Simulation summary

| formula | symmetry | method | result |
|---|---|---|---|
| Ta10VMo | C2/m | GGA-PBEsol | volume 17.1 Å^3/atom |
| Ba2PdH4 | I4/mmm | DD-PBE0 | calculated E_gap 2.49 eV |